| formula | symmetry | theory | volume per atom [Å³ per atom] |
|---|---|---|---|
| rhombohedral Co₃Ga₂Sn₂ | R3̄m, No. 166 | PET-OMat-S (machine-learned potential) | 15 |